Calculated properties

beta-Al2TiO5 in Cmcm, holes | HSE06 + SOC | peak relaxation-time-normalized power factor at 300 K with S at least 100 μV K⁻¹ in absolute value 4.9 ×10¹⁰ W/(m K² s)